First-principles data

[HSE] cubic potassium hexachlororhenate, +1.5% [001] uniaxial strain (remark: not the ground state): magnetization M = 0.33 μB per atom
[LDA] H2VO3 (C2/c), spins alternating (001) planes: magnetization M = 0.00 μB per atom
[SCAN+rVV10] orthorhombic NbFeIrNi (Pmmm), under biaxial strain of -4.5% in the (001) plane: magnetization M = 0.39 μB per atom
[r²SCAN] hexagonal RbGdS₂ (P6₃/mmc): magnetization M = 1.75 μB per atom
[LDA] cubic ScMn₂ (Fd3̄m), same cell size and shape as ScOs₂: magnetization M = 0.16 μB per atom
[HSE] tetragonal Fe₃GaAl₂ (P4/mmm) (remark: doubtful): magnetization M = 0.88 μB per atom
[GAM] orthorhombic Sc₃HfCo₄ (Pmmm), collinear AFM, moments changing sign from one (100) plane to the next: magnetization M = 0.00 μB per atom
[LDA] cubic KFeO₃ (Pm3̄m), ↑↑ spin arrangement: magnetization M = 0.74 μB per atom
[r²SCAN] Ba3Ni2O5 (Cmmm): magnetization M = 0.09 μB per atom
[LDA] orthorhombic UFeSe₃ (Cmcm): magnetization M = 0.40 μB per atom
[GGA-PBEsol] Ni8AuCoSn2 (P3m1): magnetization M = 0.20 μB per atom
[r²SCAN] FeAu5 (C2/m): magnetization M = 0.55 μB per atom